First-principles data

| formula | space group | functional | result |
|---|---|---|---|
| Cd3HgSeTe3 | R3m | PBEsol | lowest optical phonon at the zone centre (negative if imaginary) 19.91 cm⁻¹ |
| YPd2Ge2 | I4/mmm | PBEsol | density of states within about 0.2 eV of the Fermi level 0.525 states/eV per atom |